Formula, System, Theory, Remark, Result
(101)-oriented α-cristobalite SiO₂ with a single-silanol surface concentration of 4.9 × 10¹⁴ cm⁻², "O atom (in C7H11HfO2; bonded to H and Hf; accepting an H bond from O, donating an H bond to O) of the adsorbed product of the step O-Hf(MeCp)2(OMe)* + H2O → O-Hf(MeCp)(OH)(OMe)* + MeCpH (earlier: Hf(MeCp)2Me(OMe) binds at O-H and loses Me as CH4), coverage 0.61 per nm²", r2SCAN on r2SCAN+rVV10 geometries, the product may have lower forms, "Bader charge of O (ground state) -1.35 e; Bader charge of O (with the core hole, counting its charge) -0.83 e; adsorbate's gain of Bader electrons with the core hole (which overstates the charge transfer) 0.15"
baddeleyite-type HfO₂, "lanthanum replacing hafnium, charge -1, atom: O with 2 Hf at 1.97 to 2.07 Å and 1 La at 2.26 Å, 2.3 Å from the defect", DFT (r2SCAN), -, Bader charge of O (ground state) -1.29 e; change in the Bader charge of O (from the perfect crystal) 0.00 e
alpha-Al₂O₃, "vacancy–carbon complex (V(O)–C(O)), charge 0", DFT (r2SCAN), -, Bader charge of O (one atom 2.9 Å from the defect's centre) -1.69 e; Bader charge of O (one atom 3.0 Å from the defect's centre) -1.68 e; Bader charge of Al (mean over 2 atoms 3.0 Å from the defect's centre) 2.46 e; Bader charge of O (one atom 3.3 Å from the defect's centre) -1.68 e; Bader charge of O (one atom 3.4 Å from the defect's centre) -1.68 e; Bader charge of O (one atom 3.5 Å from the defect's centre) -1.68 e